First-principles data

Sr$_{2}$SnSbSe$_{5}$ (Cmc2$_{1}$) by r2SCAN+rVV10 → number of 5s electrons per tin atom in filled states 1.5, occupied Sn 5s band centre relative to E$_{F}$ -8.06 eV, number of 5p electrons per tin atom in filled states 2.1, number of 5s electrons per antimony atom in filled states 1.9, occupied Sb 5s band centre relative to E$_{F}$ -9.31 eV, number of 5p electrons per antimony atom in filled states 2.5
NiTiTeO6 (P-31c) by r2SCAN+U → number of 3d electrons per nickel atom in filled states 8.2, nickel 3d band centre (filled states only, valence band top at zero) -2.52 eV, number of 3d electrons per titanium atom in filled states 1.8, titanium 3d band centre (filled states only, valence band top at zero) -3.21 eV, number of 5s electrons per tellurium atom in filled states 0.7, tellurium 5s band centre (filled states only, valence band top at zero) -9.40 eV